Calculated properties

At the HSE06 level, a (100) slab of tetragonal Th2Pd2In (space group P4/mbm) (15.6 Å film) shows a calculated band gap of 0.00 eV.
According to PBEsol, orthorhombic TiVO4 (space group Pmma) has a lattice constant a of 3.784 Å, a lattice constant b of 3.704 Å, a lattice constant c of 9.366 Å, a density of 4.119 g/cm³, a mean distance to the nearest neighbour of 1.898 Å and a shortest distance between two atoms of 1.881 Å.
At the HSE06 level, a Nb-for-Mo substitution (NbMo) in tetragonal Zr2MoRh (space group P4/mmm) (1 in 8) (remark: doubtful: it includes the strain energy of another functional's geometry) shows a substitution energy of 0.21 eV.
According to r2SCAN, an Au-for-Be substitution (AuBe) in B3 BeSe (1 in 27) has a substitution energy of 3.33 eV.
According to r2SCAN, a (11-20) slab of rhombohedral SrMg2Zn2In2 (space group R-3m) (9.2 Å film) has a density of states within about 0.2 eV of the Fermi level of 0.425 states/eV per atom.
At the OFR2 level, the (110) surface of MgZnSe2 (space group I-42d) (4.1 Å film) (remark: doubtful: it includes the strain energy of another functional's geometry) shows a surface energy of 0.41 J/m2.
According to BLYP, a (110) slab of tetragonal Nb5S2 (space group I4/mmm) (7.1 Å film) has a density of states within about 0.2 eV of the Fermi level of 1.026 states/eV per atom.
At the TASK level, a Li-for-Cd substitution (LiCd) (site 2 of 2) in monoclinic ordered Cd0.5Zn0.5Se0.5Te0.5 (space group Pm) (1 in 8) shows a calculated widest gap near the Fermi level of 2.130 eV and a calculated gap between filled and empty levels of 0.000 eV.
According to HSE06, a (10-11) slab of rhombohedral Mg4Pt2Ag (space group R-3m) (11.5 Å film) has a calculated band gap of 0.00 eV.
At the r2SCAN level, tetragonal Ta3Cu2 (space group I4/mmm) shows a density of states within about 0.4 eV of the Fermi level of 0.528 states/eV per atom.
According to r2SCAN+SOC, a Ta-for-Zr substitution (TaZr) in cubic ZrAl3 (1 in 8) has a density of states within about 0.4 eV of the Fermi level of 0.425 states/eV per atom.
At the PBEsol level, rhombohedral Mn3Sn2 (space group R-3m) (remark: not the ground state) shows a calculated band gap of 0.00 eV.
According to optB88-vdW, tetragonal NbZn (space group P4/nmm) has a density of states within about 0.4 eV of the Fermi level of 0.843 states/eV per atom.
According to HSE06, orthorhombic MoRu4Ni3 (space group Pmm2) has a density of states within about 0.4 eV of the Fermi level of 0.724 states/eV per atom.
At the PBEsol+SOC level, a (010) film of MgNi5 (about 11 Å thick) shows a work function of 4.91 eV.
At the r2SCAN+D3(BJ)-ATM level, a neutral F vacancy (VF) in orthorhombic BiSF (space group Pnma) (24-atom cell) shows a calculated widest gap near the Fermi level of 1.495 eV and a calculated gap between filled and empty levels of 0.000 eV.
According to PET-MAD-S 1.6 (machine-learned potential), orthorhombic Pd2Pb (space group Pnma) has an elastic Debye temperature of 154.1 K.
At the HSE06 level, a neutral Ag vacancy (VAg) (site 2 of 2) in triclinic SrAg2SnS3Se (space group P1) (32-atom cell, from the pure elements) (remark: doubtful: it includes the strain energy of another functional's geometry) shows a formation energy of 0.70 eV.
According to optB88-vdW, triclinic ordered Ti0.5Zr0.5Se0.5Te1.5 (space group P1) has a calculated band gap of 0.00 eV.
At the PBEsol level, an O-for-C substitution (O_C) (next to 6 V) in trigonal Nb5V3C3N5 (space group P3m1) (16.7% O) shows a density of states within about 0.4 eV of the Fermi level of 0.467 states/eV per atom.
At the mBEEF level, the (100) surface of Sr2GaSbP (space group P21/m) (20.9 Å film) (remark: doubtful: it includes the strain energy of another functional's geometry) shows a surface energy of 0.30 J/m2.
At the PBEsol level, a (100) slab of orthorhombic ordered In0.4Ga0.6As0.4Sb0.6 (space group Imm2) (8.6 Å film) shows an electron affinity of 4.16 eV.
At the OFR2 level, a neutral Hf vacancy (VHf) in tetragonal HfZrAuAg (space group P4mm) (32-atom cell) shows a density of states within about 0.4 eV of the Fermi level of 0.602 states/eV per atom.
At the PBEsol level, a neutral Mo antisite on the W site (MoW) in hexagonal WMo2C3 (space group P-62m) (36-atom cell) shows a density of states within about 0.4 eV of the Fermi level of 0.214 states/eV per atom.